First-principles data

With DFT (PBE), we obtain for a Pb-on-Li substitution (PbLi) in cubic ScLiSn in F-43m (1 in every 8 substituted) an average DOS within approximately ±0.4 eV of the Fermi level of 0.367 states/eV per atom.